Simulation summary

r2SCAN+rVV10 predicts that NaLa$_2$Ti$_6$Bi$_{10}$ [Fmmm, no. 69] has a volume of 26.9 Å³/atom.